DFT results

FGeSr in R-3m / DFT-r2SCAN / hole conductivity effective mass (directional harmonic mean): 0.867 m₀
ordered HfSn0.5Ge0.5O4 in Cmm2 / DFT-PBEsol / hole conductivity effective mass (directional harmonic mean): 1.863 m₀ / G_VRH: 103.5 GPa / VRH Young's modulus: 267.2 GPa / Poisson's ratio (Voigt–Reuss–Hill average): 0.291 / polycrystalline longitudinal sound velocity: 6.607 km/s
CsAuCdSe2 in Cmme / WC / hole conductivity effective mass (directional harmonic mean): 0.599 m₀
H4NaSc in Cmcm / DFT-r2SCAN / hole conductivity effective mass (directional harmonic mean): 1.421 m₀
ordered Cs0.25Rb0.25Li0.5Cl in Amm2 / rSCAN (remark: doubtful) / hole conductivity effective mass (directional harmonic mean): 1.719 m₀
NaIn2Br3 in Immm / DFT (LDA) / hole conductivity effective mass (directional harmonic mean): 0.560 m₀
potassium hexafluoroiodate in R-3 / r2SCAN+D4 / hole conductivity effective mass (directional harmonic mean): 4.063 m₀
Al6Si5 in R-3c / DFT-r2SCAN / hole conductivity effective mass (directional harmonic mean): 0.355 m₀